Fe6CoPt2Ni [P4mm], (110) surface, 7.7 Å film by HSE06 -> density of states within about 0.2 eV of the Fermi level 0.264 states/eV per atom, spin polarisation near the Fermi level -25.00 %, largest spin moment on one atom 3.552 μB
AlRh2Mg [P4/mmm], (1 1 0) slab, 6.4 Å thick layer by WC (remark: doubtful) -> density of states within about 0.2 eV of the Fermi level 0.594 states/eV per atom
hcp nickel [P63/mmc], (10-11) slab, 7.5 Å thick layer by vdW-DF2 -> density of states within about 0.2 eV of the Fermi level 2.199 states/eV per atom, spin polarisation near the Fermi level -85.21 %, largest spin moment on one atom 0.708 μB
AlPdBaSi2 [I-4m2], (1 0 0) slab, 4.3 Å thick layer by v2-sregTM -> density of states within about 0.2 eV of the Fermi level 0.312 states/eV per atom